Formula	Space group	Functional	Mean Bader charge (Li) [e]	Mean Bader charge (Mg) [e]	Mean Bader charge (U) [e]	Mean Bader charge (S) [e]
lithium magnesium uranium sulfide (Li3Mg2US6)	No. 12	r2SCAN meta-GGA	0.91	1.71	2.19	-1.39